Q: What does hybrid DFT (HSE06) give for monoclinic FrAsBrF₃ [C2/m, #12]?
A: The theoretical least direct gap is 5.00 eV, the theoretical band gap with spin-orbit coupling is 4.93 eV and the theoretical least direct gap with spin-orbit coupling is 4.93 eV.

Task: estimate the hybrid DFT (HSE06) result for monoclinic potassium scandium double tungstate [C2/c, #15].
Answer: theoretical least direct gap 4.78 eV, theoretical band gap with spin-orbit coupling 4.68 eV and theoretical least direct gap with spin-orbit coupling 4.75 eV

Q: What does hybrid DFT (HSE06) give for Ba2CuGe2O7 [P-421m]?
A: The theoretical least direct gap is 3.98 eV.

Q: What does hybrid DFT (HSE06) give for trigonal Li₂CeAs₂ (lithium cerium arsenide) [P3̄m1, #164]?
A: The theoretical least direct gap is 1.60 eV and the theoretical band gap with spin-orbit coupling is 1.12 eV.